Calculated properties

Compound  Symmetry  Functional  Result
MnO24P6Ti3V2  R3, rhombohedral  r²SCAN+U  electrons per atom (filled shells, P 3p) 1.0; band centre from the valence band top (filled shells, P 3p) -7.46 eV; electrons per atom (filled shells, O 2p) 5.0; band centre from the valence band top (filled shells, O 2p) -5.24 eV
Dy2K3S6Sm  C2/m, monoclinic  r²SCAN+rVV10  electrons per atom (filled shells, K 3p) 6.0; band centre from the valence band top (filled shells, K 3p) -12.70 eV; electrons per atom (filled shells, Sm 5d) 1.8; electrons per atom (filled shells, Dy 5d) 1.8; electrons per atom (filled shells, S 3p) 4.9; band centre from the valence band top (filled shells, S 3p) -1.42 eV
Pt7Sr3Zn2  R-3m, rhombohedral  r2SCAN meta-GGA  electrons per atom (filled shells, Pt 5d) 9.3; band centre from the Fermi level (filled shells, Pt 5d) -3.11 eV; electrons per atom (filled shells, Zn 3d) 10; band centre from the Fermi level (filled shells, Zn 3d) -7.42 eV
CrPS4  C2/m, monoclinic  r²SCAN+rVV10  electrons per atom (filled shells, Cr 3d) 4.7; band centre from the valence band top (filled shells, Cr 3d) -2.19 eV; electrons per atom (filled shells, P 3p) 2.8; electrons per atom (filled shells, S 3p) 4.5; band centre from the valence band top (filled shells, S 3p) -3.04 eV
C8H8Cu2N8  P21/c, monoclinic  r²SCAN+rVV10  electrons per atom (filled shells, Cu 3d) 9.6; band centre from the valence band top (filled shells, Cu 3d) -1.03 eV; electrons per atom (filled shells, C 2p) 2.5; band centre from the valence band top (filled shells, C 2p) -6.10 eV; electrons per atom (filled shells, N 2p) 3.2; band centre from the valence band top (filled shells, N 2p) -5.49 eV
La6NP2  P21/c, monoclinic  r²SCAN+rVV10  electrons per atom (filled shells, N 2p) 3.9; band centre from the Fermi level (filled shells, N 2p) -3.24 eV
Mg2Ti5C3  R-3m  r2SCAN meta-GGA  electrons per atom (filled shells, Ti 3d) 2.8; band centre from the Fermi level (filled shells, Ti 3d) -2.19 eV; electrons per atom (filled shells, C 2p) 3.4; band centre from the Fermi level (filled shells, C 2p) -3.38 eV
Bi2S8Sn3  C2/m, monoclinic  r²SCAN+rVV10  electrons per atom (filled shells, S 3p) 4.6; band centre from the valence band top (filled shells, S 3p) -3.16 eV
K2O6S2Se  P21/c, monoclinic  r2SCAN meta-GGA  electrons per atom (filled shells, K 3p) 6.0; band centre from the valence band top (filled shells, K 3p) -11.91 eV; electrons per atom (filled shells, Se 4p) 4.2; band centre from the valence band top (filled shells, Se 4p) -1.70 eV; electrons per atom (filled shells, S 3p) 1.5; band centre from the valence band top (filled shells, S 3p) -6.72 eV
Cl6HKPd  P-1, triclinic  r²SCAN+rVV10  electrons per atom (filled shells, Cl 3p) 5.3; band centre from the valence band top (filled shells, Cl 3p) -1.93 eV
Ba4Mn3PuO12  C2/m  r²SCAN+U  electrons per atom (filled shells, Pu 5f) 4.8; band centre from the valence band top (filled shells, Pu 5f) -1.44 eV; electrons per atom (filled shells, O 2p) 5.0; band centre from the valence band top (filled shells, O 2p) -2.89 eV
ordered Rb1.5K0.5AuAs  Pm, monoclinic  r²SCAN+rVV10  electrons per atom (filled shells, Rb 4p) 6.0; band centre from the valence band top (filled shells, Rb 4p) -12.18 eV; electrons per atom (filled shells, K 3p) 6.0; band centre from the valence band top (filled shells, K 3p) -15.01 eV; electrons per atom (filled shells, Au 5d) 9.7; band centre from the valence band top (filled shells, Au 5d) -3.83 eV
CsTiSbO4  P21/m  r²SCAN+rVV10  electrons per atom (filled shells, Cs 5p) 5.9; band centre from the valence band top (filled shells, Cs 5p) -7.07 eV; electrons per atom (filled shells, Ti 3d) 2.1; band centre from the valence band top (filled shells, Ti 3d) -2.95 eV; electrons per atom (filled shells, Sb 5s) 1.4; band centre from the valence band top (filled shells, Sb 5s) -5.72 eV
Pt9AgSn2  P4/mmm  r2SCAN meta-GGA  electrons per atom (filled shells, Sn 5p) 2.5; band centre from the Fermi level (filled shells, Sn 5p) -5.23 eV
C2La6NO3  C2/m, monoclinic  r2SCAN meta-GGA  electrons per atom (filled shells, O 2p) 4.8; band centre from the Fermi level (filled shells, O 2p) -4.35 eV; electrons per atom (filled shells, N 2p) 4.0; band centre from the Fermi level (filled shells, N 2p) -2.36 eV
Rb2SrSnBr6  P21/c  r²SCAN+rVV10  electrons per atom (filled shells, Rb 4p) 6.0; band centre from the valence band top (filled shells, Rb 4p) -9.90 eV; electrons per atom (filled shells, Sn 5s) 2.0; band centre from the valence band top (filled shells, Sn 5s) -4.69 eV; electrons per atom (filled shells, Sn 5p) 1.4; electrons per atom (filled shells, Br 4p) 5.6
Ba2LaO6Ru  C2/m, monoclinic  r2SCAN meta-GGA  electrons per atom (filled shells, Ba 5p) 5.9; band centre from the valence band top (filled shells, Ba 5p) -11.54 eV; electrons per atom (filled shells, La 5d) 1.4; band centre from the valence band top (filled shells, La 5d) -3.02 eV; electrons per atom (filled shells, La 4f) 0.3; band centre from the valence band top (filled shells, La 4f) -1.96 eV
ZnTiF6·6H2O  R-3, rhombohedral  r²SCAN+rVV10  electrons per atom (filled shells, H 1s) 0.3; band centre from the valence band top (filled shells, H 1s) -6.68 eV; electrons per atom (filled shells, F 2p) 5.6; band centre from the valence band top (filled shells, F 2p) -3.13 eV
In3RbS5  P2/m, monoclinic  r²SCAN+rVV10  electrons per atom (filled shells, Rb 4p) 6.0; band centre from the valence band top (filled shells, Rb 4p) -10.34 eV; electrons per atom (filled shells, In 5s) 0.9; band centre from the valence band top (filled shells, In 5s) -5.83 eV; electrons per atom (filled shells, In 5p) 1.5; electrons per atom (filled shells, S 3p) 4.7
orthorhombic MgO6Pb2W  -  r2SCAN meta-GGA  electrons per atom (filled shells, Pb 6s) 1.9; band centre from the valence band top (filled shells, Pb 6s) -5.59 eV; electrons per atom (filled shells, Pb 6p) 0.9; band centre from the valence band top (filled shells, Pb 6p) -3.21 eV; electrons per atom (filled shells, W 5d) 3.0; band centre from the valence band top (filled shells, W 5d) -4.75 eV
C12H9EuN2O8  Cc, monoclinic  r²SCAN+rVV10  electrons per atom (filled shells, N 2p) 3.5; band centre from the valence band top (filled shells, N 2p) -4.37 eV; electrons per atom (filled shells, H 1s) 0.5; band centre from the valence band top (filled shells, H 1s) -6.72 eV; electrons per atom (filled shells, Eu 5d) 1.2; band centre from the valence band top (filled shells, Eu 5d) -4.21 eV
AsMnNaO4  Pnma, orthorhombic  r²SCAN+U  electrons per atom (filled shells, O 2p) 5.1; band centre from the valence band top (filled shells, O 2p) -3.57 eV
NbSe2Ta2Te4  P3m1, trigonal  r²SCAN+rVV10  electrons per atom (filled shells, Ta 5d) 4.1; band centre from the Fermi level (filled shells, Ta 5d) -2.37 eV; electrons per atom (filled shells, Nb 4d) 4.0; band centre from the Fermi level (filled shells, Nb 4d) -2.92 eV; electrons per atom (filled shells, Te 5s) 1.8; band centre from the Fermi level (filled shells, Te 5s) -11.14 eV
C7H5N3O  P21/c, monoclinic  r²SCAN+rVV10  electrons per atom (filled shells, C 2p) 2.7; band centre from the valence band top (filled shells, C 2p) -4.75 eV; electrons per atom (filled shells, H 1s) 0.6; band centre from the valence band top (filled shells, H 1s) -5.74 eV; electrons per atom (filled shells, O 2p) 4.4; band centre from the valence band top (filled shells, O 2p) -4.05 eV